DFT results

[r²SCAN+D3(BJ)] ordered In0.75Ga0.25Se0.75S0.25 in Pm, sheet, 2L: calculated bandgap = 1.58 eV